Calculated properties

Within r²SCAN+D4, paraelectric SbSI (Pnma) is found to have an interchain E<sub>b</sub> of 241 meV/Å.
Al1 P1 S4 (P-42c) was studied in r²SCAN+rVV10, where its interchain E<sub>b</sub> equals 116 meV/Å.